First-principles data

At the r²SCAN+rVV10 level, one CO2 molecule in normal-density amorphous SiO$_{2}$ generated by bond switching (saddle-point configuration at one amorphous cell's Si7O7 ring bottleneck, nearest atom 2.42 Å from the center in the gas-free matrix, minimum penetrant–matrix distance C–O 2.55 Å) (remark: the glass is a bond-switching model) shows a 7th largest harmonic wavenumber of the guest species with the host immobilized of 180 cm^-1 and a 8th largest harmonic wavenumber of the guest species with the host immobilized of 170 cm^-1.
According to r²SCAN+rVV10, one HCl molecule in amorphous H$_{12}$Si$_{108}$ (a-Si:H, 10 at.% H) (at rest in the lowest-energy site of one cell, centered 2.52 Å from the nearest atom of the pristine glass, shortest contact Cl–H 2.56 Å) (remark: a learned potential made the glass; for the intact gas, which may also react with the glass) has a rigid-host harmonic ω$_{max}$ of the guest of 2690 cm^-1, a 2nd highest harmonic frequency of the guest (host atoms fixed) of 230 cm^-1, a 3rd highest guest harmonic frequency in the frozen-host approximation of 180 cm^-1, a 4th largest harmonic wavenumber of the guest species with the host immobilized of 110 cm^-1, a 5th largest harmonic wavenumber of the guest species with the host immobilized of 80 cm^-1 and a 6th largest harmonic wavenumber of the guest species with the host immobilized of 60 cm^-1.